{"compound": "Nb3Ir", "space_group": "Pm-3n, no. 223", "system": "(110) surface", "method": "r2SCAN meta-GGA", "surface energy [J/m2]": 2.92}